Calculated properties

Formula; Case; Theory; Remark; Result
Mo(Cl) Σ3 (111)/[1-10] symmetric tilt grain boundary, bcc Mo host with Cl at the boundary; 1 solute atom per 0.69 nm²; r2SCAN; not checked against measurements; FS segregation energy with the solute staying at the site exposed by cleavage, substitutional site in bulk Mo as zero (negative = bound) -5.90 eV
Ta at the coincidence interface of Mo(001) with TiN(001); one solute atom per 0.79 nm², matched at 8:9 surface cells, rotated by 45°, TiN strained by -0.7% and -0.7%; r2SCAN; "not checked against measurements; an idealized interface, with no sites tried inside the TiN"; free-surface segregation energy of a solute from a substitutional site in bulk Mo to the Mo fracture surface (negative if bound) -0.10 eV